DFT results

At the optB88-vdW//r²SCAN+rVV10 level, the reaction OH* + aniline → NHPh* + H2O on SiO₂(101) (α-cristobalite, 4.9 single SiOH/nm²) (A = 1.63 nm² per cell) (remark: r2SCAN+rVV10 missed its lab check on barriers) shows an activation barrier from the adsorbed state of 1.70 eV and an apparent barrier (transition state vs. separated reactants) of 0.76 eV. At the r²SCAN+rVV10 level, one Ta atom on free-standing pristine monolayer 1T-ZrS2 (at the transition state for passing through) (remark: the spin state depends on the k-mesh) shows a Hirshfeld-partitioned spin magnetization on Ta of 0.06 Bohr magnetons and a total magnetic moment of 1 Bohr magnetons. At the LAK on r²SCAN geometries level, a Zn atom (bonded to 5 O; 2.65 Å from the defect) at an O vacancy holding two H (charge +2; as one H on metal and a hydroxyl; the missing O was bonded to 2 In and 1 Ga; nearest metals In at 2.1 Å, In at 2.4 Å, Ga at 2.4 Å, Ga at 3.2 Å and Zn at 3.5 Å) in amorphous In-Ga-Zn-O (In:Ga:Zn = 3:1:2) (remark: such values missed their lab check; a learned potential made the glass) shows a ⁶⁷Zn quadrupole coupling constant (C_Q) of 25.5 MHz. According to RPBE on PBEsol geometries, substitutional Ru on the W site at the 1/2⟨111⟩ edge dislocation in W in Im3̄m (b = 1/2⟨111⟩, line direction ⟨112⟩, slip plane (110), defect spacing of 7.7 Å along the line) (remark: the same calculation in r2SCAN missed its lab check) has a defect–dislocation interaction energy, with attraction counted as positive of 1.21 eV. According to LAK on r²SCAN geometries, a Ga atom (bonded to 4 O; to 5 O without the defect; 2.19 Å from the defect) at an O vacancy (charge 0; the missing O was bonded to 3 In and 1 Ga; nearest metals In at 1.7 Å, In at 2.0 Å, Ga at 2.2 Å, In at 2.7 Å and Ga at 3.3 Å) in non-crystalline In-Ga oxide of metal composition In:Ga = 2:1 (remark: such values missed their lab check; a learned potential made the glass; includes a lasting rearrangement of the glass; the sign means little, as η is near 1) has a nuclear quadrupole coupling constant C_Q of ⁷¹Ga of -10.8 MHz. At the r²SCAN+rVV10 level, a zero-bias MIM junction of FE Hf₀.₅Zr₀.₅O₂(001) (Pca2_1) with Mo(110) on both sides (6 cation planes thick, ordered alloy, bcc Mo strained to fit the film, abrupt single-domain model, polarization counted from cubic fluorite, at the interface that the polarization points toward) (remark: not checked against measurements; the film reconstructed here) shows a number of contacts per unit area between film Zr and electrode Mo atoms of 13.9 per nm², a shortest distance from a film zirconium atom to an electrode molybdenum atom of 2.80 Å and a mean interfacial bond length between film Zr and electrode Mo of 3.18 Å. According to r²SCAN+rVV10, the etch step *RuF5 + *F → RuF6(g) (the Ru is an adatom, and takes F from the terrace) on Ru(0001) with 4.0×10¹⁴ cm⁻² F adsorbed on the terrace (surface area of 1.01 nm² per cell) (remark: the open-shell product is less sure) has a zero-point correction to the reaction energy to the separated products of 0.00 eV. According to ωB97X-D3(BJ), gaseous Si(OEt)2⁻ (doublet, anion of: diethoxosilicon) (remark: more diffuse functions might bind the anion more; the ion is at best metastable) has a zero-point vibrational energy (ZPVE) of 3.820 eV. At the r²SCAN ΔSCF on r²SCAN+rVV10 geometries level, a surface Si atom (bonded to 3 Si, and to C of the adsorbate; 1.5 Å below the adsorbate-free surface's top heavy atom) beside reacted InMe3 (split into C2H6FIn (with F from the slab, with no bond to the surface) and CH3 (on Si)) on Si(100)-(2×1), with one F on each dimer atom (coverage 0.85 per nm²) (remark: its lab check passed, but had no case like this; other products may be lower) shows a Si 2p3/2 BE (vs. E_vac of the adsorbate-free surface, one-point calibration to experiment) of 105.72 eV, a Si 2p3/2 CLS relative to the substrate component of 0.18 eV, a Si 2p3/2 core-level shift excluding final-state screening, relative to the same line of the substrate of -0.09 eV and a final-state component of the Si 2p3/2 CLS (referenced to the substrate line) of 0.27 eV. At the r²SCAN+rVV10 level, a Pca2_1 ZrO₂ (001) slab in vacuum (6 cation layers) (polarization axis c, +3% applied biaxial strain, 1 OH⁻ bound to the positively poled surface and as many H⁺ to the negatively poled one per 28 Å² cell) (remark: not checked against measurements) shows an effective CN in cation plane 1, counted from the surface toward which the polarization points of 5.4, an effective CN in cation plane 2, counted from the surface toward which the polarization points of 6.8, an effective CN in cation plane 3, counted from the surface toward which the polarization points of 6.6, an effective CN in cation plane 4, counted from the surface toward which the polarization points of 6.7, an effective CN in cation plane 5, counted from the surface toward which the polarization points of 6.0 and an effective CN in cation plane 6, counted from the surface toward which the polarization points of 5.5. According to HSE06, a vacancy on the hafnium sublattice in monoclinic HfO₂ in P2₁/c (net magnetization 0 μB (q = -2), 1 μB (q = -3), metastable geometry for q = -3) (remark: one charge is never the lowest (negative U); such values missed their lab check) has a Franck–Condon energy E_FC in final charge state -3, from the ground-state geometry of initial charge state -2 of 4.03 eV. According to PBE0-D3(BJ), the gas-phase reaction GeCl3(OCH2CF3) → GeCl3 + OCH2CF3 (remark: not checked against measurements) has a BDE at 298 K of 331.6 kJ mol⁻¹ and a reaction entropy at 298 K and 1 bar of 193 J/(mol K). According to r²SCAN + Landauer transport, Cu in fcc Rh (at the Σ3 (111)[11̄0] coherent twin STGB) (replacing Rh, 3.2 solute atoms per nm²) (remark: this method missed its lab check on pure metals' clean boundaries; may not be converged) has an excess specific resistance relative to the clean boundary of 0.136 fΩ m², a resistance–area product (RA) of 0.210 fΩ m², a R̄ of 31.7 % and a Landauer G/A of 1.512 ×10¹⁵ S/m². According to HSE06, P on N's site in beta-Si3N4 in P63/m (charge +1, spin 1/2, on the N site with 3 Si at a mean 1.73 Å, about C3h symmetry, nucleus: P with 3 Si at 2.12 to 2.13 Å, part of the defect and with the most spin) (remark: this charge is never the stable one; the isotropic part lacks core polarization) has a ³¹P HFC A_xx (principal value of smallest magnitude) of -5.80 MHz, a ³¹P A-tensor principal component of second-largest magnitude of -5.80 MHz and a ³¹P A-tensor principal component of greatest magnitude of 786 MHz. At the a collision-limit estimate on r²SCAN-D4//PBE0-D3(BJ) level, the gas-phase reaction Ir(EtCp)(cod) → Ir(cod) + EtCp (cod: 1,5-cyclooctadiene) (remark: not checked against measurements) shows a log10 k_∞ (s⁻¹), upper bound, 200 °C of -28.0, a log10 k_∞ (s⁻¹), upper bound, 300 °C of -19.3 and a log10 k_∞ (s⁻¹), upper bound, 400 °C of -13.2. At the LDA level, Lu/Nb co-substituted Pca2₁ HfO₂ (Lu on 6.25% of cation sites, Nb on 6.25% of cation sites) (unstressed, one Hf₂₈Lu₂Nb₂O₆₄ SQS, +P to −P along the lowest unconstrained path located, 32 f.u. switched) (remark: not checked against measurements) shows a switching barrier E_b of 55.9 meV per formula unit.